compound & case & functional & remark & result \\
\hline
elementary step MoOCl$_3$* + * → MoCl$_3$* + O* on Mo(321) & - & harmonic transition-state theory on rev-vdW-DF2 & this method missed its lab check on barriers; it probably has a faster way to split; a reactant or product has no intact minimum; further bonds break past the saddle & log₁₀ of the forward rate constant k$_f$ (s⁻¹) at 200 °C 8.1; log₁₀ of the forward rate constant k$_f$ (s⁻¹) at 300 °C 9.1; log₁₀ of the forward rate constant k$_f$ (s⁻¹) at 400 °C 9.8; log10 of the reaction probability per gas-surface collision at 300 °C 0.0 \\
a C dangling bond (backed by three Si, a C adatom on the hollow site) near the interface of SiO2 on the polar faces of 4H-SiC (model 3) & 0.4 Å into the amorphous SiO2 from interface 1, the Si face, (0001), of 4H-SiC against SiO2 & HSE06 & one site in one model; this method missed its lab check & trap energy E$_T$ − E$_V$ for the +1/0 transition, with E$_V$ of 4H-SiC 0.16 eV; energy of the 4H-SiC CBM above the +1/0 transition level 2.98 eV; thermodynamic transition level ε(+1/0) relative to the valence band maximum of amorphous SiO$_2$ 2.69 eV; (+1/0) charge transition level below the CBM of amorphous SiO$_2$ 4.78 eV; trap energy E$_T$ − E$_V$ for the 0/-1 transition, with E$_V$ of 4H-SiC 2.13 eV; energy of the 4H-SiC CBM above the 0/-1 transition level 1.00 eV \\
the aqueous cleavage of the Si-O bond of Si(OH)3-OAl(OH)2(H2O) (a cluster model of a silicate of Al) by water & 3 further explicit waters, in pure water, associative path & ωB97M-V/C-PCM//B3LYP-D4 & this method missed its lab check; the metal has fewer neighbors than in many solids, so may react far more easily than its film; the metal may hold too few waters; forms with a further bridge, which can be much lower, were left out & maximum Gibbs energy rise from the reactants or any minimum to a later transition state at 25 °C 84.4 kJ mol⁻¹; per-bond log10 TST rate (rate in s⁻¹) in water alone at T = 25 °C -2.0 \\
adsorbate-free MgO(100) & etch step CHF3(g) → CHF2 (on 1 Mg and 1 O) + F (on 1 Mg) (CHF3 breaking its C-F bond), lateral cell size: 1.41 nm² & r²SCAN+rVV10 & not checked against measurements & intrinsic activation barrier (referenced to the adsorbed reactants) 2.49 eV; saddle-point energy relative to the separated-reactant asymptote 2.10 eV; reverse activation barrier 2.37 eV; effective barrier (largest energy rise from an earlier to a later state along the pathway) 2.49 eV \\